DFT (r2SCAN) gives CaGa₂H₂ in P3̄m1 a net magnetization of 0.00 μB/atom.
r²SCAN+D4 gives AlPBr₄Cl₄ in P4̄m2 a net magnetization of 0.00 μB/atom.
DFT (r2SCAN) predicts that TaVFe₂Sb₂ in P4̄m2 has a net magnetization of 0.00 μB/atom.
DFT (r2SCAN) predicts that TbAgSe₂ in P2₁2₁2₁ (remark: 4f moments left out) has a net magnetization of 0.00 μB/atom.
DFT (r2SCAN) predicts that KGaCr2O8 in C2/m has a net magnetization of 0.00 μB/atom.
DFT (PBE) predicts that NaLaSnI3Br3 in P3 has a net magnetization of 0.00 μB/atom.
DFT (r2SCAN) gives HfSbTe in P4/nmm a net magnetization of 0.00 μB/atom.
r²SCAN+U predicts that FeIn3O6 in Ia-3 has a net magnetization of 0.00 μB/atom.
r²SCAN+rVV10 gives SrZnAsP in Imm2 a net magnetization of 0.00 μB/atom.
DFT (r2SCAN) predicts that AgScSeS in F-43m has a net magnetization of 0.00 μB/atom.
r²SCAN+rVV10 gives Pb₃O₂(OH)₂ in C2/c a net magnetization of 0.00 μB/atom.
DFT (PBE) predicts that Li₃Sr₂Al in P6₃/mmc has a net magnetization of 0.00 μB/atom.
DFT (r2SCAN) predicts that LiRuAl₂ in P4/mmm has a net magnetization of 0.00 μB/atom.
DFT (r2SCAN) predicts that AcMg2 in P63/mmc has a net magnetization of 0.00 μB/atom.
DFT (r2SCAN) gives LiMg2Pt3Sb3 in P3m1 a net magnetization of 0.00 μB/atom.
r²SCAN+rVV10 gives Cs₂AuCl in P4/mmm a net magnetization of 0.00 μB/atom.
r²SCAN+D3 predicts that BaN2 in C2/c has a net magnetization of 0.00 μB/atom.
optB86b-vdW gives KTlF2 in P4/mmm a net magnetization of 0.00 μB/atom.
DFT (r2SCAN) predicts that PdAuAl₄ in P4/mmm has a net magnetization of 0.00 μB/atom.
DFT (r2SCAN) gives BaPO₃ in P321 a net magnetization of 0.00 μB/atom.
r²SCAN+rVV10 predicts that Ho2CuSb4 in Amm2 (remark: 4f moments left out) has a net magnetization of 0.00 μB/atom.
DFT (LDA) predicts that rhombohedral PZO in R3m has a net magnetization of 0.00 μB/atom.
r²SCAN+rVV10 predicts that Sr3GeSe3S in R3m has a net magnetization of 0.00 μB/atom.
DFT (r2SCAN) predicts that AlB₄O₆N in P6₃mc has a net magnetization of 0.00 μB/atom.
DFT (r2SCAN) predicts that TiBeGe in P6₃/mmc has a net magnetization of 0.00 μB/atom.
DFT (r2SCAN) gives Sc₃CuAl₃Ge₂ in P6̄2m a net magnetization of 0.00 μB/atom.
DFT (r2SCAN) predicts that Hf₂ZrS₆ in P3̄1m has a net magnetization of 0.00 μB/atom.
DFT (r2SCAN) gives SrCaO₂ in R3̄m a net magnetization of 0.00 μB/atom.
DFT (r2SCAN) predicts that Ba₅Tl₂In₃Bi in P6̄m2 has a net magnetization of 0.00 μB/atom.
DFT (r2SCAN) gives La₄O₅Br₂ in P4̄m2 a net magnetization of 0.00 μB/atom.
r²SCAN+U predicts that Mg3MoO6 in R3 has a net magnetization of 0.00 μB/atom.
DFT (r2SCAN) predicts that Na₂LiGaF₆ in R3 has a net magnetization of 0.00 μB/atom.